First-principles data

Calculations on fcc Cu Σ7 (321)[-111] symmetrical tilt boundary containing O (energetically preferred site, 0.96 nm² of boundary area per solute atom) with r²SCAN yield a nearest Cu neighbour distance from the O solute of 1.96 angstrom, an atoms-in-molecules (AIM) charge of the O solute atom of -1.10 e and an atomic volume of the O solute (Voronoi) of 9.3 Å^3.